Calculated properties

tetragonal lanthanum iron arsenide oxide, (102) surface, outermost layer FeO, subsurface As, from the bulk band edges
functional: HSE06
VBM depth below vacuum: 4.25 eV

AgCoPd2 (#123)
functional: r2SCAN
mean Co Bader volume: 10.7 Å3
mean Pd Bader volume: 16.2 Å3
mean Ag Bader volume: 15.9 Å3

SrLa2As2 (P4/mbm)
functional: r²SCAN+rVV10
magnitude of CQ(La): 53.7 MHz
highest La NQR frequency: 11.3 MHz
Vzz(As): 1.88 ×10²¹ V/m²
EFG asymmetry parameter η at the As site: 0.43
magnitude of CQ(As): 14.1 MHz
highest As NQR frequency: 7.28 MHz

Na2Se2 (P63/mmc), holes
functional: r²SCAN+SOC
remark: The undoped crystal's own electrons and holes change the coefficient by 10 μV/K or more up to 10¹⁸ per cm³ at 600 K and up to 10¹⁹ at 900 K, and the second set's often at heavier doping and lower temperature too. Those values, of which some even have their sign reversed, hang on the gap, and on giving electrons and holes the same relaxation time. r2SCAN usually makes a gap too narrow. HSE06 gives these bands a gap of 1.27 eV
absolute Seebeck coefficient S(T = 900 K) at doping level N = 1e+18 cm⁻³: -32 μV/K

AuGaMg3 (#12)
functional: r2SCAN
Vzz(Au): 9.14 ×10²¹ V/m²
EFG asymmetry parameter η at the Au site: 0.92
magnitude of CQ(Au): 121 MHz
highest Au NQR frequency: 68.4 MHz

LaNaO4Ti (#129)
functional: GW (G0W0 from r²SCAN)
calculated minimum direct energy gap: 4.71 eV
calculated band gap with SOC: 4.56 eV
calculated lowest direct bandgap including spin-orbit interaction: 4.69 eV

Ag2CoSe8Sn3 (#166)
functional: r²SCAN+SOC
anisotropy constant K: 0.060 MJ/m³
magnetocrystalline anisotropy (MCA): 0.13 meV per magnetic atom

SiTe2 (P21/c), holes
functional: HSE06+SOC
peak relaxation-time-normalized power factor at 300 K: 8.7 ×10¹⁰ W/(m K² s)
peak relaxation-time-normalized power factor at 600 K: 22 ×10¹⁰ W/(m K² s)

N3NbSr2 (#15), vanadium substituting for niobium, defect formation energy minimized over growth conditions
functional: r²SCAN with HSE06 band edges
formation energy with the Fermi level at midgap: 0.18 eV

Cu3Mo2O9 (#2), T/K = 300
functional: r2SCAN
ω at 50% κph accumulation: 49 cm-1
ω at 90% κph accumulation: 254 cm-1

CsAlF4·2H2O (C2/c), holes
functional: HSE06+SOC
remark: The holes are so heavy that they may hop rather than move in bands, which the calculation assumes
absolute Seebeck coefficient S(T = 900 K) at doping level N = 1e+18 cm⁻³: 851 μV/K
absolute Seebeck coefficient S(T = 900 K) at doping level N = 1e+19 cm⁻³: 653 μV/K
absolute Seebeck coefficient S(T = 900 K) at doping level N = 1e+20 cm⁻³: 454 μV/K
absolute Seebeck coefficient S(T = 900 K) at doping level N = 1e+21 cm⁻³: 256 μV/K

I4/mmm Ba2ZnN2(001) on Fm-3m PbS(100)
functional: r²SCAN+rVV10 with HSE06 band edges
remark: this method missed its lab check
ΔEc (film relative to the substrate): 0.21 eV

GaSb2Sc5 (#140)
functional: r2SCAN
magnetic Curie temperature: 417 K
Dsw: 643 meV Å²
micromagnetic exchange constant: 5.9 pJ/m

Ca2Ir2O7 (Fd-3m)
functional: r2SCAN
λ at the reflectance dip: 510 nm
minimum reflectance of the dip: 5 %

Bi2CaO5 (#63)
functional: r²SCAN+SOC
remark: The undoped crystal's own electrons and holes change the coefficient by 10 μV/K or more up to 10²¹ per cm³ at 300 K, up to 10²¹ at 600 K and up to 10²¹ at 900 K, and the second set's often at heavier doping and lower temperature too. Those values, of which some even have their sign reversed, hang on the overlap, and on giving electrons and holes the same relaxation time. r2SCAN can close a real gap. HSE06 gives these bands no gap
intrinsic Saa(300 K): -2 μV/K

CaS4Y2 (#62)
functional: r²SCAN+SOC
intrinsic electrical conductivity divided by the relaxation time at 900 K: 3.7e-05 ×10¹⁸ per Ω m s

double perovskite CoFeLa2O6 (#14)
functional: HSE06
calculated minimum direct energy gap: 3.44 eV

AsNbO5 (#85), niobium antisite on the arsenic site, defect formation energy minimized over growth conditions
functional: r²SCAN with HSE06 band edges
formation energy with the Fermi level at midgap: 0.63 eV

C14H11N3S2 (P-1)
functional: r²SCAN+rVV10 shifted to the HSE06 gap
n at 589 nm: 2.15

Nb2O13Se4 (#7), tungsten substituting for niobium, 2a (0, 0.0, 0), allowed μi giving the lowest defect ΔHf
functional: r²SCAN with HSE06 band edges
formation energy with the Fermi level at midgap: 0.58 eV

In5Ir (#51)
functional: r2SCAN
Vzz(Ir): -7.40 ×10²¹ V/m²
EFG asymmetry parameter η at the Ir site: 0.61
magnitude of CQ(Ir): 146 MHz
highest Ir NQR frequency: 77.4 MHz

antifluorite magnesium stannide (#225)
functional: SCAN
E_f: -0.24 eV per atom
measured: formation enthalpy -0.271 eV/atom

AlGeLa2 (#38)
functional: r2SCAN
ρλ product along the least favorable axis: 68.6 ×10⁻¹⁶ Ω m²

Ga2Ni4V3 (#164)
functional: r²SCAN+SOC
anisotropy constant K: -0.10 MJ/m³
magnetocrystalline anisotropy (MCA): -0.017 meV per magnetic atom